Compound & Space group & Theory & Result & experiment \\
\hline
Al2O3 & Pna21 & DFT (PBEsol) & crystallographic density D$_x$ 3.74 g/cc & density 3.72 g/cm³ (κ) \\
Li$_2$HPO$_4$ & Pnma & r2SCAN meta-GGA & crystallographic density D$_x$ 2.27 g/cc; E$_{compound}$ − E$_{competing}$ phases 33 meV atom⁻¹; cohesive energy 4.77 eV/atom & - \\
CaMgTi2O6 & R3 & r2SCAN meta-GGA & crystallographic density D$_x$ 3.84 g/cc; E$_{compound}$ − E$_{competing}$ phases 33 meV atom⁻¹; cohesive energy 6.33 eV/atom & - \\
Cs$_2$Be$_2$O$_3$ & P2$_1$/c & r2SCAN+rVV10 & crystallographic density D$_x$ 3.95 g/cc; E$_{compound}$ − E$_{competing}$ phases 45 meV atom⁻¹; cohesive energy 4.84 eV/atom & - \\